We ran PBEsol on the iron interstitial (Fe_i) in 4H-SiC [P6_3mc] (4H polytype, charge +2) and found that its Fe–Si distance to the 3 nearest Si neighbors is 2.11 angstrom, its harmonic iron–silicon stretch constant for the 3 closest silicon atoms is 13.2 eV/Å², its Fe–C distance to the 3 nearest C neighbors is 2.12 angstrom, its harmonic iron–carbon stretch constant for the 3 closest carbon atoms is 5.8 eV/Å², its distance from Fe to each of its 4th through 6th closest C neighbors is 2.18 angstrom and its k_stretch(Fe–C) for the 4th–6th nearest C is 3.4 eV/Å².